Calculated properties

Q: What does harmonic transition-state theory on RPBE//rev-vdW-DF2 give for the step in which adsorbed TaI5 and adsorbed AlH2 react to give adsorbed TaI4 and adsorbed AlH2I on Al-terminated Al3Ta(110) (remark: further bonds break past the saddle)?
A: The base-10 logarithm of the per-site reverse rate constant in s⁻¹ at 300 °C and unit coverages is -4.0.

Q: What does GGA-PBEsol give for Ta6 cluster adsorbed on clean TaC(100) (without surface reaction) (remark: the same calculation in r2SCAN+rVV10 missed its lab check; a larger cell may hold a lower, longer shape)?
A: The energy of the heaped or upright form less the flat-lying form is 1.38 eV.

Task: estimate the binary-encounter-Bethe (BEB) theory on Hartree-Fock orbitals with an ωB97M-V threshold result for gaseous Pt(C2H4)(CO)3 (name: tricarbonyl(ethylene)platinum) (remark: not checked against measurements; Hartree-Fock's electronic state may differ from DFT's).
Answer: k_ion (Maxwellian electrons, k_BT = 2 eV) 5.2e-16 m³/s, k_ion (Maxwellian electrons, k_BT = 3 eV) 3.6e-15 m³/s, k_ion (Maxwellian electrons, k_BT = 5 eV) 2.1e-14 m³/s and k_ion (Maxwellian electrons, k_BT = 10 eV) 1.1e-13 m³/s

Task: estimate the GGA-PBEsol result for interstitial nitrogen (N_i) in 3C-silicon carbide [No. 216] (in the most stable geometry along its diffusion pathway) (remark: not checked against measurements).
Answer: min eig(P_ij), elastic dipole tensor, q = +1, E_F − E_VBM = 0 (positive for expansion) 8.5 eV, intermediate principal component of the defect elastic dipole in charge state +1, Fermi energy at the valence-band maximum, positive for a defect that expands the host 11.5 eV and highest principal component of the elastic dipole tensor, P_max (charge state +1, Fermi level at the valence band maximum, positive for expansion of the host) 23.5 eV

Task: estimate the PBEsol on r2SCAN+rVV10 geometries result for a substrate-free HfO2 film 5 cation layers thick, cut parallel to the (101) plane of the tetragonal P42/nmc crystal (Miller indices referred to a 3.6 × 3.6 × 5.2 Å cell, 4 HF adsorbed per 45 Å² surface cell on each side) (remark: not checked against measurements).
Answer: polymorph energy of the bulk from which the slab was cut, measured from the monoclinic (P21/c) bulk 134.8 meV per cation

Q: What does PBE0-D3(BJ)//ωB97X-D3(BJ) give for the gas-phase ion-pair formation e⁻ + AlMe(tBu) → AlMe⁺ + tBu⁻ + e⁻ (remark: not checked against measurements)?
A: The thermochemical onset at 0 K is 9.24 eV.

Q: What does LDA give for Ruddlesden-Popper Sr3Ti2O7 ((001) film at +3% biaxial strain, space group Cmc21, the ideal Ruddlesden-Popper cell's axes a ≤ b) (remark: not checked against measurements; the cell is polar, so this may be a frozen ferroelectric's response)?
A: The ionic dipole moment per unit volume from formal charges is 20.1 μC/cm².

Task: estimate the LAK on r2SCAN geometries result for SiC (polytype 3C, space group F-43m, dopant In, C-site dopant occupancy 3.7%, concentration 1.8×10²¹ cm⁻³) (periodic charge-neutral doping, pristine r2SCAN lattice constants, SOC not included) (remark: not checked against measurements).
Answer: band velocity relative to the undoped band's (corrected for the array's band folding, valence band, at the level that one hole per dopant would reach) 0.66, surviving spectral weight of the unfolded band (VB, at the energy for 1 hole/dopant) 66 %, share of the band on In (valence band, at the level that one hole per dopant would reach) 1.9 % and share of the band on the replaced atom before doping (valence band, at the level that one hole per dopant would reach) 2.7 %

Q: What does r2SCAN+rVV10 give for one Li atom on free-standing monolayer 1T-PtSe2 with one Se vacancy in the upper face (where it lands from above, in a periodic sheet of 47 atoms)?
A: The highest occupied molecular orbital (HOMO) energy with respect to the vacuum on the atom's side of the sheet is -4.96 eV and the LUMO energy referenced to vacuum at the atom-bearing face is -4.51 eV.

Q: What does RPBE on rescaled r2SCAN geometries give for an unsupported (111) film with a thickness of 0.62 nm, made of cubic copper [No. 225] (slab of 3 atomic layers, ordered H adlayer (9 atoms/nm²) on the top surface, 300 K, transport along [10-1]) (remark: not checked against measurements)?
A: The ballistic electrical conductance per unit width with a rigid -0.2 eV shift of the Fermi level is 5.99 G₀/nm, the ballistic electrical conductance per unit width with a rigid -0.1 eV shift of the Fermi level is 5.56 G₀/nm, the ballistic electrical conductance per unit width with a rigid +0.1 eV shift of the Fermi level is 4.94 G₀/nm and the ballistic electrical conductance per unit width with a rigid +0.2 eV shift of the Fermi level is 5.69 G₀/nm.

Q: What does r2SCAN+rVV10 give for the reaction CH3* + H* → CH2* + H2(g) (elimination from an adsorbed fragment; the group's H leaves with the other site's H) at two bonded surface atoms (Ga-CH3 and N-H) on otherwise clean GaN(10-10) surface (1.32 nm² slab cell) (remark: not checked against measurements)?
A: The ΔE_r at the best site identified, products at infinite separation is 2.67 eV.

Task: estimate the rev-vdW-DF2//r2SCAN+rVV10 result for a neutral Sn atom on Si's site in clean Si(111)-2×2 adatom surface (1.54 nm² slab cell) (remark: r2SCAN+rVV10 missed its lab check).
Answer: segregation energy from the sixth atomic layer to an adatom's place (negative if favourable) -1.26 eV, segregation energy from the sixth atomic layer to the top atomic layer (a site that bears an adatom) (negative if favourable) -0.64 eV, segregation energy from the sixth atomic layer to the top atomic layer (a threefold site) (negative if favourable) -0.75 eV, segregation energy from the sixth atomic layer to the second atomic layer, negative if favourable -0.42 eV and segregation energy from the sixth atomic layer to the third atomic layer, negative if favourable -0.19 eV

Q: What does r²SCAN give for an In atom (neighbours O at 2.04, 2.07, 2.14 and 2.14 Å; H at 2.43 Å; nearest metal Ga at 3.25 Å; 2.43 Å from the defect) at interstitial H (charge 0; as H on metal; nearest metals Ga at 1.9 Å, In at 2.4 Å, In at 2.5 Å, In at 2.6 Å and Ga at 2.9 Å) in amorphous mixed oxide of indium, gallium and zinc in the atomic proportions 3:2:1 (remark: a learned potential made the glass; this form is never the stable one in HSE06)?
A: The s-projected atomic spin population (PAW sphere) is -0.005 electrons, the p-electron spin moment of the atom within its PAW sphere is -0.005 electrons and the n_d↑ − n_d↓ in the atom's PAW sphere is 0.002 electrons.

Task: estimate the GGA-PBEsol result for the rutile phase of TiO2 ((100) film strained 50% of the way to the lattice of MoO2, space group C2, the ideal rutile cell's axes) (remark: not checked against measurements; its symmetry isn't settled; undoped rutile TiO2 comes out much too soft).
Answer: site-averaged Ti polar displacement δ_a 0.000 Å, mean Ti polar displacement ⟨u_b⟩ 0.000 Å, site-averaged Ti polar displacement δ_c 0.000 Å and ionic dipole moment per unit volume from formal charges 0.1 μC/cm²

Q: What does optB88-vdW//rev-vdW-DF2 give for CHCHCC* → C2H2* + C2* on Mo(111) (remark: not checked against measurements)?
A: The surface reaction energy ΔE, each adsorbate in its own cell is -0.54 eV.

Q: What does r2SCAN+rVV10 give for (Ca, Si) co-doped layered hexagonal AlN with 8.33% Ca and 8.33% Si on the cation sites, layers held flat (epitaxial constraint: wurtzite-phase (0001), biaxial strain +2%, single quasirandom configuration, Al40Ca4Si4N48) (remark: the same calculation in HSE06 missed its lab check)?
A: The theoretical E_g (counting any defect levels) is 3.52 eV.

Q: What does scalar-relativistic ωB97M-V give for an isolated pair of neutral Cl and Os atoms (lowest electronic state found, classical scattering by the repulsive part of the potential, by centre-of-mass energy) (remark: not checked against measurements)?
A: The σ_MT(E = 100 eV) is 4.05 Å², the σ_MT(E = 300 eV) is 2.58 Å², the σ_MT(E = 1000 eV) is 1.40 Å² and the σ_MT(E = 3000 eV) is 0.719 Å².

Q: What does HSE06 on r2SCAN geometries give for a Ga atom (bonded to 5 O at 1.83 to 2.06 Å) in amorphous mixed oxide of indium, gallium and zinc in the atomic proportions 4:2:3 (quenched, defect-free, sample ID 3) (remark: such values missed their lab check; a learned potential made the glass)?
A: The ⁷¹Ga C_Q is -19.2 MHz.

Q: What does ωB97M-V//ωB97X-D3(BJ) give for gas-phase S atom loss from PdS⁺ to form Pd⁺ (remark: not checked against measurements; includes a large, rough spin-orbit shift)?
A: The dissociation energy D_0 is 2.18 eV.

Q: What does PBEsol ΔSCF on r2SCAN+rVV10 geometries give for an N atom (bonded to H and 2 C) of intact adsorbed imidazole on O(2×2)/Ru(0001) surface with hcp-site O at 1/4 ML coverage (coverage = 0.99/nm2) (remark: not checked against measurements; the hole is probably overscreened in this small cell)?
A: The core-level N 1s binding-energy shift (relative to N bonded to H and 2 C in gaseous imidazole, after adding the adsorbate-free surface's work function) is -0.24 eV.

Q: What does r2SCAN on r2SCAN+rVV10 geometries give for a C atom (bonded to 2 H, C and Al; C-C 1.54 Å, C-Al 1.99 Å; one of 2 alike) of intact adsorbed AlEt3 on a-Al2O3 functionalized with OH at 7.2 groups/nm² (coverage = 0.90/nm2) (remark: one small patch, and a learned potential made the glass; the surface is metastable, as it has a lower form)?
A: The ground-state q_Bader(C) is -0.60 e, the final-state Bader charge of C, including the core-hole charge is -1.27 e and the core-hole-induced increase in the adsorbate's Bader electron count (overestimates CT) is 0.08.

Q: What does transition-state theory on optB88-vdW//r2SCAN+rVV10 give for the reaction F* + HfCp(NMe2)3 → NMe2* + Hf(C5H5)F(NMe2)2 (HfCp(NMe2)3 = (cyclopentadienyl)tris(dimethylamido)hafnium) on non-crystalline SiO2 with an areal fluorine density of 4.1 atoms nm⁻² (1.45 nm² slab cell, gas phase at 10 Pa) (remark: r2SCAN+rVV10 missed its lab check on sticking probabilities; a higher saddle may lie on the way; a lower path may exist; one patch of a glass that a learned potential made; the slab has a lower form)?
A: The log10(k_rev/s⁻¹) at 250 °C is 5.9 and the log10 of the reaction probability at 250 °C is -0.1.

Task: estimate the PBEsol (partly with r2SCAN force constants) + T-matrix and Boltzmann transport result for interstitial carbon (C_i) in c-boron phosphide (q = +1, 1 unpaired spin, defect density 1e20 cm⁻³, RTA at 300 K without phonon-carrier scattering) (remark: the same calculation in r2SCAN missed its lab check on dopants that give free carriers; leaves out scattering by the defect's spin or reorientation; from a small supercell, whose images affect the defect strongly).
Answer: 50% accumulation frequency of the lattice thermal conductivity 3.0 THz and phonon mean free path at 50% cumulative thermal conductivity 790 nm

Task: estimate the RPBE + dilute-defect thermodynamics result for an aluminum-on-palladium antisite defect (AlPd) in cubic PdAl [No. 198] (remark: not checked against measurements).
Answer: effective defect formation energy in the stoichiometric compound at low temperature 1.45 eV